Rh2Ni4In7Sn (space group Pm, #6) by PET-OMat-S (machine-learned potential) → volume 19.6 Å³/atom